When V4SiSb2 (I4/mcm) is calculated with DFT (PBE), the net magnetization is 0.00 μB per atom.

We ran PW91 on CoPdB (Ima2) and found that its D(E) averaged from about 0.2 eV below to about 0.2 eV above EF is 0.934 states/eV per atom, its spin polarization near the Fermi level is -43.74 % and its maximum atom-resolved spin moment is 0.737 μB.

We ran DFT (PBEsol) on TiMnSi2 (P21) (-0.5% uniaxial strain along [001]) and found that its a-axis lattice constant is 4.653 Å, its b lattice parameter is 4.766 Å, its c-axis length is 4.637 Å, its crystal density is 5.138 g/cm3, its nearest-neighbor distance averaged over all atoms is 2.360 Å and its shortest Mn–X distance (X in the first shell) is 2.261 Å.

When AuBiPI (R3m) is calculated with DFT-LDA, the D(E) averaged from about 0.2 eV below to about 0.2 eV above EF is 0.154 states/eV per atom and the ⟨vF⟩ is 5.263 10⁵ m/s.

When Pb2CrN2 (I4/mmm) is calculated with r²SCAN+rVV10, the net magnetization is 0.41 μB per atom.

When Cu2PbSnS5 (P3m1) is calculated with DFT-LDA, the D(E) averaged from about 0.2 eV below to about 0.2 eV above EF is 0.630 states/eV per atom.

When Co3NiSi4 (R3) (+0.75% biaxial strain in the (0001) plane) is calculated with DFT (PBEsol), the a-axis lattice constant is 6.262 Å, the c-axis length is 7.606 Å, the crystal density is 6.709 g/cm3, the nearest-neighbor distance averaged over all atoms is 2.314 Å, the shortest Si–X distance (X in the first shell) is 2.309 Å and the maximum distance from Si to its first-shell neighbors is 2.754 Å.

We ran r²SCAN+rVV10 on ordered Mg0.6Zn0.4O (R-3m) (at 2 GPa) and found that its theoretical smallest valence-to-conduction band gap at the same k-point is 3.206 eV.

When HfSn2SiO8 (Cmmm) (-1.5% biaxial strain in the (001) plane) is calculated with revTPSS, the theoretical electronic band gap is 2.34 eV.

When Ge2In2Te5 (P-3m1) is calculated with SCAN (remark: doubtful), the D(E) averaged from about 0.2 eV below to about 0.2 eV above EF is 0.158 states/eV per atom.

We ran PET-MAD-S 1.6 (machine-learned potential) on TiNbAlC (P-6m2) (+1% uniaxial strain along [0001]) and found that its softest optical mode frequency at q = 0 (negative if unstable) is 91.26 cm-1.

We ran HSE06@PBE on Ge3Cl8 (P21/c) (+0.8% uniaxial strain along [010]) and found that its theoretical smallest valence-to-conduction band gap at the same k-point is 2.435 eV.